First-principles data

According to rev-vdW-DF2, monoclinic CoNiBr$_4$ (space group C2/m, #12) has an E$_f$ of -0.54 eV atom⁻¹.
At the r2SCAN level, a (010) slab of CaC$_2$-II (6.1 Å thick) shows an E$_{vac}$ − E$_{VBM}$ of 5.14 eV.
According to PBE, a (001) film of NiFe (about 9 Å thick ({110} on the underlying cubic axes), with Ru for the outermost Fe) has a DOS within ~0.2 eV of E$_F$ of 1.270 states/eV per atom, a spin polarization ratio near the Fermi energy of -27.98 % and a highest spin moment of any atom of 2.748 Bohr magnetons.
According to PBE, a neutral Ga-on-P antisite in In3GaP4 (space group P-43m) (32-atom cell) (remark: doubtful: the moment doesn't fit the electron count, so bands are partly filled on this k-mesh) has a M$_{tot}$ per cell of 0.887 Bohr magnetons and a highest spin moment of any atom of 0.128 Bohr magnetons.
At the PBEsol level, a neutral Ge interstitial in GeSi5 (space group Imm2) (30-atom cell) shows a theoretical largest eigenvalue gap in the neighborhood of the Fermi level of 0.421 eV and a theoretical HOMO-LUMO energy gap ΔE$_{HL}$ of 0.000 eV.
At the HSE06@PBE level, a (100) slab of theta-Al$_2$O$_3$ (space group C2/m, #12) (11.5 Å thick) shows a theoretical energy gap of 6.14 eV. In the lab, bulk Al2O3 (θ, C2/m) shows a band gap of 7.4 eV.
According to WC, a free-standing 2D crystal of Fe$_8$S$_4$TeSe$_3$ has a work function Φ of 4.87 eV.
At the PBE level, a film with its surfaces parallel to the (110) planes of IrV (ca. 8 Å thick) shows a DOS within ~0.2 eV of E$_F$ of 1.311 states/eV per atom.
At the PBE level, Sn substituting for Bi in a sheet of BiSbS3 (1 in 4) shows a substitutional energy of 0.31 eV.
At the LDA level, the point defect Sn$_{Sc}$ in trigonal ScCu$_2$InO$_4$ (space group P-3m1, #164) (1-in-4 replacement) shows a substitutional energy of 6.29 eV.
At the LDA level, a (100) slab of orthorhombic IrSbS (space group Pmn2$_1$, #31) (5.8 Å thick) shows a mean NN distance of 2.336 Å, a film thickness (nucleus to nucleus) of 3.850 Å and a shortest interatomic contact of 2.199 Å.
At the r2SCAN level, rhombohedral Bi$_2$MnAlO$_6$ (space group R3, #146) shows a highest spin moment of any atom of 3.718 Bohr magnetons.